Calculated properties

Task: estimate the MACE-MPA-0 (machine-learned potential) result for V2MoO8 (space group Cmm2) (+2% uniaxial strain along [100], other dimensions held).
Answer: strain energy 4.219 meV atom⁻¹ and uniaxial stress (+ tensile, − compressive) 4.747 GPa

Q: What does r2SCAN give for tetragonal barium tungsten oxide (strained +3.6% in shear between [110] and [001])?
A: The strain energy is 1.938 meV atom⁻¹ and the shear stress σs is 1.021 GPa.

Q: What does Buckingham (force field) give for anatase titanium(IV) oxide (strained +4.5% in shear between [001] and [100])?
A: The strain energy is 1.860 meV atom⁻¹ and the shear stress σs is 1.201 GPa.

Task: estimate the r2SCAN result for wurtzite AlP (space group P63mc) (+1.6% biaxial strain in the (0001) plane).
Answer: strain energy 6.578 meV atom⁻¹ and mean in-plane normal stress in the tension-positive convention 3.151 GPa

Task: estimate the r2SCAN result for scheelite-type ScVO4 (space group I41/a) (-1.5% biaxial strain in the (001) plane).
Answer: strain energy 5.404 meV atom⁻¹ and mean in-plane normal stress in the tension-positive convention -5.663 GPa

Q: What does vdW-DF3-opt2 give for trigonal NaHf2N3 (space group P-3m1) (+1% (0001) biaxial strain)?
A: The strain energy is 3.381 meV atom⁻¹ and the mean in-plane normal stress in the tension-positive convention is 4.573 GPa.

Q: What does PBEsol give for InAlP2 (space group P-4m2) (+1.5% biaxial strain in the (100) plane)?
A: The strain energy is 4.704 meV atom⁻¹ and the mean in-plane normal stress in the tension-positive convention is 2.184 GPa.

Q: What does r²SCAN+D3(BJ)-ATM give for tetragonal LaBi2O4Br (space group P4/mmm) (+1.6% strain along [100], no Poisson relaxation)?
A: The strain energy is 2.320 meV atom⁻¹ and the uniaxial stress (+ tensile, − compressive) is 2.511 GPa.

Task: estimate the r2SCAN result for KNa2TlBrCl3 (space group Pm) (+3% biaxial strain in the (001) plane, other dimensions held).
Answer: strain energy 6.731 meV atom⁻¹ and mean in-plane normal stress in the tension-positive convention 1.203 GPa

Q: What does r2SCAN give for K2SnHfSe4 (space group P2/m) (+2.25% shear strain between [100] and [010])?
A: The strain energy is 1.412 meV atom⁻¹ and the shear stress σs is 0.713 GPa.

Task: estimate the r2SCAN result for Tl2BaSn2Te4 (space group C2/m) (-3% uniaxial strain along [010]).
Answer: strain energy 4.417 meV atom⁻¹ and uniaxial stress (+ tensile, − compressive) -1.295 GPa

Task: estimate the EAM (force field) result for TiFeNiAl (space group F-43m) (+3% biaxial strain in the (001) plane).
Answer: strain energy 4.883 meV atom⁻¹ and mean in-plane normal stress in the tension-positive convention 2.014 GPa